At the rev-vdW-DF2 level, the band of the O-H stretch of OH bonded to Si (one mode per cell) at the reacting site after the step (O)2Hf(NEtMe)2* + H2O → (O)2Hf(NEtMe)(OH)* + HNEtMe (earlier: Hf(NEtMe)4 binds at O-H and loses NEtMe as HNEtMe, then the grafted group loses NEtMe as HNEtMe to another O-H) on a-SiO2 (4.1 OH/nm²) (cell covering 1.5 square nanometres) (remark: one small patch, and a learned potential made the glass; the product may have lower forms) shows an average length of the stretching bonds of 0.973 Å.